Simulation summary

## WF₆ on the unpassivated, W-terminated (0001) surface of WC, associative (non-dissociative) adsorption at 1.14 nm⁻²
r2SCAN+rVV10 results
remark: at best metastable, as a reacted form is lower in r2SCAN+rVV10
shortest F_ads–W_surf bond distance: 2.10 Å
largest-magnitude change in W-F bond length on adsorption (signed): 0.178 Å